Simulation summary

Crystal, System, Theory, Remark, Activation energy from the adsorbed reactant [eV], "Ea,app (from the gas-phase reactant) [eV]", "ETS(covered) − ETS(clean), both relative to the gas phase [eV]"
CH3OH* → CH3* + OH* on Mo(110) precovered with 7.1 F atoms/nm², 1.12 nm² cell, RPBE//rev-vdW-DF2, "the barrier may be too high, as the path starts above the reactants' lowest state; the layer rearranges into a higher form than its reference, and a lower one may exist", 1.34, 1.22, 0.25